DFT results

DFT (r2SCAN) gives Mn$_{5}$Co$_{3}$B$_{32}$ in P2/m (remark: the magnetic order is undecided) a magnitude of the spin polarization at the Fermi level of 28 % and an E(lowest non-FM order) − E(FM) of -2 meV per magnetic atom.
DFT (r2SCAN) predicts that VO$_{2}$ in Pbca has a magnitude of the spin polarization at the Fermi level of 100 % and an E(lowest non-FM order) − E(FM) of 25.8 meV per magnetic atom.